Ba4ZnAu (space group P4/mmm); WC; density of states within about 0.4 eV of the Fermi energy: 1.020 states/eV per atom